Simulation summary

Task: estimate the a search for surface states (r2SCAN) result for LiNbO3-type ZnTiO<sub>3</sub> (face: (1 1 0)) (remark: may differ on a face or cut of like energy).
Answer: calculated part of the energy gap E<sub>g</sub> taken up by surface states 0.00 eV, calculated in-gap extent of occupied surface states above the bulk VBM 0.00 eV and calculated intrusion of empty surface bands into the bulk gap 0.00 eV

Task: estimate the r2SCAN+rVV10 result for B<sub>2</sub>S<sub>2</sub>O<sub>9</sub> (C2, no. 5).
Answer: ΔH<sub>f</sub> -1.78 eV per atom

Task: estimate the r²SCAN result for the (001) facet of CaRh<sub>2</sub>Si<sub>2</sub> (I4/mmm, no. 139).
Answer: E<sub>surf</sub> 1.30 J m-2

Q: What does r2SCAN+rVV10 give for the (20-25) facet of Mg<sub>2</sub>RhCu<sub>3</sub> (R-3m, no. 166)?
A: The E<sub>surf</sub> is 1.72 J m-2.

Q: What does r²SCAN give for Nb<sub>5</sub>C<sub>2</sub> (C2/c, no. 15)?
A: The ΔH<sub>f</sub> is -0.42 eV per atom.

Task: estimate the r²SCAN result for the (221) facet of GdPd<sub>3</sub> (Pm-3m, no. 221).
Answer: E<sub>surf</sub> 1.59 J m-2

Q: What does r²SCAN give for Sc<sub>2</sub>Zr<sub>3</sub>N<sub>4</sub> (C2/m, no. 12)?
A: The mean atomic volume is 13.2 A^3/atom.

Q: What does r2SCAN+rVV10 give for K<sub>2</sub>SnSe<sub>3</sub> (P-1, no. 2)?
A: The calculated band gap is 2.09 eV.

Q: What does r2SCAN+rVV10 give for beta-SnF<sub>2</sub>?
A: The magnetic moment is 0.00 Bohr magnetons per atom.

Q: What does HSE06 give for CaO<sub>3</sub> (Aea2, no. 41)?
A: The ΔH<sub>f</sub> is -1.40 eV per atom.

Task: estimate the r2SCAN+rVV10 result for K6ZnS4 (P63mc).
Answer: ΔH<sub>f</sub> -1.29 eV per atom

Task: estimate the r2SCAN+rVV10 result for Ca<sub>2</sub>HgSe<sub>3</sub> (Cc, no. 9).
Answer: crystal density 4.36 g/cc, decomposition energy (negative if stable) 271 meV/atom and E<sub>coh</sub> per atom 3.58 eV per atom

Q: What does r²SCAN give for the (110) facet of Mg<sub>8</sub>In (I4/mmm, no. 139)?
A: The E<sub>surf</sub> is 0.78 J m-2.

Task: estimate the r2SCAN+rVV10 result for SbAsSe3 (Pnma).
Answer: crystal density 5.58 g/cc, decomposition energy (negative if stable) 14 meV/atom and E<sub>coh</sub> per atom 2.99 eV per atom

Task: estimate the r²SCAN result for La<sub>2</sub>ZnTiO<sub>6</sub> (P2<sub>1</sub>/c, no. 14).
Answer: E<sub>b</sub> (hydrogenic acceptor) 16.3 meV, effective acceptor Bohr radius a<sub>A</sub> 11.3 Å and total (electronic + ionic) dielectric constant ε<sub>0</sub> for screening of a point charge 38.4

Q: What does r²SCAN give for NiSi<sub>3</sub>P<sub>4</sub> (I-42m, no. 121)?
A: The bulk modulus is 116 GPa.

Task: estimate the r²SCAN result for the (100) facet of LaMg<sub>2</sub>Pd (Cmcm, no. 63).
Answer: work function φ 3.20 eV

Q: What does HSEsol give for TeO<sub>2</sub> (P2<sub>1</sub>2<sub>1</sub>2<sub>1</sub>, no. 19)?
A: The magnetic moment is 0.00 Bohr magnetons per atom.

Q: What does r²SCAN give for Y<sub>2</sub>Co<sub>15</sub>Ga<sub>2</sub> (R-3m, no. 166)?
A: The ΔH<sub>f</sub> is -0.09 eV per atom.

Q: What does HSE06+D3 give for ordered W<sub>0.125</sub>Mo<sub>0.875</sub>F<sub>6</sub> (Immm, no. 71)?
A: The calculated lowest direct bandgap is 6.13 eV, the crystal density is 2.91 g/cc and the decomposition energy (negative if stable) is 22 meV/atom.

Q: What does r²SCAN give for a neutral Pd vacancy in Mg2Pd5Pt4 (P-1)?
A: The vacancy-induced change in total magnetic moment is 0.00 Bohr magnetons.

Task: estimate the r²SCAN result for the (111) facet of HfRh<sub>3</sub>B (Pm-3m, no. 221).
Answer: work function φ 5.04 eV

Q: What does r2SCAN+rVV10 give for AgAl<sub>3</sub>As<sub>2</sub>Te<sub>2</sub> (P-4m2, no. 115)?
A: The crystal density is 4.69 g/cc, the decomposition energy (negative if stable) is 33 meV/atom and the E<sub>coh</sub> per atom is 3.66 eV per atom.

Q: What does r²SCAN give for Nb<sub>4</sub>FeP (P4/mcc, no. 124)?
A: The calculated band gap is 0.00 eV.